At the r²SCAN level, the (010) Ag2Nb3Se6Te surface (Amm2) (5.1 Å thick) shows a surface energy σ of 0.87 J m-2.